Computed values

Within r²SCAN, cubic LaLuAg2 (Fm-3m) is found to have a formation energy of -0.3 eV/atom.